DFT results

amorphous oxide of Ga and Zn in the atomic ratio 5:1, O atom (bonded to 3 Ga; 2.51 Å from the defect) at an O vacancy with one H 2.8 Å away (charge -1; as H on metal; the missing O was bonded to 3 Ga; the metals nearest to the vacant site are Ga at 1.5 Å, Ga at 1.6 Å, Ga at 2.3 Å, Ga at 2.9 Å and Ga at 3.1 Å) | DFT-r2SCAN (remark: not checked against measurements; a learned potential made the glass; metals trap two of the electrons; without the cell's charged background, about 0.2 eV higher per unit of positive charge; with the core hole its sign may differ) | O 1s binding energy shift without final-state effects, relative to the O average in the defect-free film -0.33 eV | initial-state contribution to the O 1s binding energy shift, referenced to the same atom with no defect present 0.19 eV
amorphous oxide of Ga and Zn in the atomic ratio 2:1, O atom (bonded to 3 Ga and 1 Zn; 2.77 Å from the defect) at an O vacancy (charge +2; the missing O was bonded to 3 Ga and 1 Zn; nearest metals Ga at 2.4 Å, Ga at 2.4 Å, Ga at 2.5 Å, Zn at 2.7 Å and Zn at 3.0 Å) | DFT-r2SCAN (remark: not checked against measurements; a learned potential made the glass; includes a lasting rearrangement of the glass; without the cell's charged background, about 0.2 eV higher per unit of positive charge; with the core hole its sign may differ) | O 1s binding energy shift without final-state effects, relative to the O average in the defect-free film 0.65 eV | initial-state contribution to the O 1s binding energy shift, referenced to the same atom with no defect present 0.12 eV